First-principles data

The recoil ejection of GaF from the surface of initially bare amorphous InGaZnO4, then modified (O replaced by 2 F: 3.4 per nm²) (kick along the outward normal to the group GaF as a whole with ligands that it shared with its neighbours, which has 2 Ga-O, 2 Ga-F and 1 F-Zn bonds to the surface and whose Ga lies 1.52 Å below the highest atom, 1.16 nm² cell at 0 K, one trajectory after a recoil of 14.89 eV) was studied in r2SCAN molecular dynamics (remark: a learned potential made the glass), where its polar emission angle of GaF3 on clearing the surface equals 67 deg, its lateral KE of the ejected GaF3 as it comes clear equals 1.45 eV, its internal kinetic energy E_kin,int of GaF3 on clearing the surface equals 2.43 eV, its slab KE as the GaF3 fragment clears the surface equals 1.55 eV and its Δr_max of the slab atoms as the ejected GaF3 comes clear equals 0.89 Å.
The Ta-Y pair (Ta_Zr–Y_Zr) in monoclinic O2Zr (charge +1, spin 1/2, about C1 symmetry, nucleus: Zr with 7 O at 2.03 to 2.34 Å, 2.17 Å from the atom with the most spin) was studied in HSE, where its quadrupole interaction constant eQV_zz/h for zirconium-91 equals 24.5 MHz, its quadrupolar asymmetry parameter ηQ equals 0.85, its atomic spin population (Voronoi partitioning) equals -0.015 electrons, its Ns↑ − Ns↓ in the atom's PAW sphere equals -0.002 electrons, its p contribution to the site's PAW-sphere spin magnetisation equals -0.001 electrons and its atomic d spin population ρd (PAW sphere) equals -0.011 electrons.
The band of the antisymmetric N-C stretch of CH2 bonded to C and N (mixed with the rock of CH3 bonded to C; rock of CH2 bonded to C and N; one mode per cell) at the reacting site after the step O-H* + SiMe3(NEt2) → O-SiMe2(NEt2)* + CH4 on amorphous SiO2 with 4.1 OH per nm² (1.5 nm² cell) was studied in rev-vdW-DF2 (remark: one small patch, and a learned potential made the glass; the product may have lower forms), where its mean bond distance of the stretching bonds equals 1.487 Å.
Within r2SCAN+rVV10, the reaction Si-O + HBr → Si-Br + H-O of one molecule with one Si-O bond in 7 at.% F-doped silica glass (SiOF) modeled as Si36F8O68 (Si–O site (1.63 Å, chosen for a low product energy), molecule absent: attacked Si bonded to 4 O, leaving O to 2 Si, angle 128° relative to the bond) (remark: the glass is a bond-switching model) is found to have a q_Bader(attacked Si) of 3.27 e and an atoms-in-molecules (AIM) net charge of the leaving oxygen of -1.63 e.
a single Pd adatom on monolayer MoTe2 (unreacted with the surface) was studied in rev-vdW-DF2 (remark: the same calculation in r2SCAN+rVV10 missed its lab check), where its adatom binding energy Eb, free-atom reference (positive = bound) equals 2.52 eV.
Within DD-PBE0 on HSE06 geometries, Ca on Ga's site next to F on O's site in beta-Ga2O3 in C2/m (charge +1, spin 1/2, on the O site with 3 Ga at a mean 1.91 Å and the Ga site with 6 O at a mean 2.00 Å, about C1 symmetry, nucleus: F with 2 Ga at 1.90 to 2.18 Å and 1 Ca at 2.24 Å, part of the defect, 3.58 Å from the atom with the most spin) is found to have an isotropic part of the fluorine-19 hyperfine coupling of -0.38 MHz, an anisotropic ¹⁹F hyperfine constant b (A∥ = a + 2b) of 1.28 MHz and an atomic spin population (Voronoi partitioning) of 0.000 electrons.
The Cl-vacancy pair (Cl_C–V_Si) in 4H-CSi (at the h site of Si and the k site of C, spin moment 1 μB in charge state +2 and 2 μB in charge state +1) was studied in HISS (remark: the spin is unsure; may be a broken-symmetry spin state; such values missed their lab check), where its energy released on relaxing charge state +2 from the equilibrium geometry of charge state +1 to its own equals 0.46 eV, its HR factor, q = +2, starting at the q = +1 geometry equals 7.1, its effective phonon energy ħΩ in charge state +2, along the +2/+1 configuration coordinate equals 59 meV, its energy released on relaxing charge state +1 from the equilibrium geometry of charge state +2 to its own equals 0.35 eV, its HR factor, q = +1, starting at the q = +2 geometry equals 5.5 and its effective phonon energy ħΩ in charge state +1, along the +2/+1 configuration coordinate equals 55 meV.
N at the Cu(111)/B1-TaN(111) CSL interface (Ta termination) (one solute per 0.72 nm² of interface, lattice-matched at 13:9 surface cells with a 13.9° twist, mismatch strain of -2.3% and -2.3% taken up by TaN) was studied in GGA-PBEsol (remark: the same calculation in r2SCAN missed its lab check; an idealized interface, with no sites tried inside the TaN; the partner has distorted; the conductor would break within itself first), where its Rice-Wang change in work of separation per solute atom, solute on the TaN fracture surface (negative if embrittling) equals -2.09 eV.
Within r2SCAN ΔSCF, an O atom (of a hydroxyl; neighbours In at 2.20 Å (which has 5 O), In at 2.27 Å (4 O), In at 2.27 Å (6 O); H at 1.028 Å; 1.03 Å from the defect) at interstitial H (charge -1; as a hydroxyl; nearest metals In at 2.5 Å, In at 2.6 Å, In at 2.8 Å, In at 2.9 Å and In at 3.3 Å) in amorphous In2O3 (remark: a learned potential made the glass; it may ionize in a larger cell; metals trap two of the electrons, and in HSE06 such forms are almost never as stable as charge +1; without the cell's charged background, about 0.2 eV higher per unit of positive charge) is found to have an EB(O 1s) − ⟨EB(O 1s, defect-free film)⟩ of 0.84 eV.
the second transition state for cleavage of the Si-N bond in the silicon nitride cluster model Si(NH2)3-NH2 by aqueous OH⁻ (4 further explicit waters, etchant at 1 mol/L, associative path; at this point: H transfer) was studied in B3LYP-D4/C-PCM, where its internuclear distance of the scissile Si–N bond to the leaving group equals 1.919 Å and its unsigned wavenumber of the imaginary mode equals 981 cm⁻¹.
oxygen vacancy near the a-HfO2/a-SiO2 interface (1.3 Å into the amorphous HfO2 from interface 2, total charge 0, reaction: the O vacancy + H2 → 2 H on its cations) was studied in r²SCAN (remark: one path at one site in one model; only H's modes are counted; not checked against measurements), where its forward-barrier shift from zero-point motion with hydrogen equals -0.057 eV, its zero-point energy of the transition state minus that of the reactant state, with deuterium equals -0.040 eV, its ΔE_ZPE,rev (H) equals -0.010 eV, its ΔZPE of the reverse barrier with deuterium equals -0.007 eV, its ZPE(final state) − ZPE(initial state), H isotope equals -0.046 eV and its ΔZPE of reaction for D equals -0.033 eV.
a single Al adatom on Al(111) with Ga in a quarter of its top layer was studied in transition-state theory on r2SCAN+rVV10 (remark: not checked against measurements; the added element's arrangement is assumed; only a scale, as the barrier is under 3 kT), where its per-path rate constant for hopping in the lowest-barrier direction at 25 °C equals 2.1e+11 s⁻¹, its per-path rate constant for hopping in the lowest-barrier direction at 100 °C equals 3.6e+11 s⁻¹, its per-path rate constant for hopping in the lowest-barrier direction at 250 °C equals 6.6e+11 s⁻¹ and its per-path rate constant for hopping in the lowest-barrier direction at 400 °C equals 9.2e+11 s⁻¹.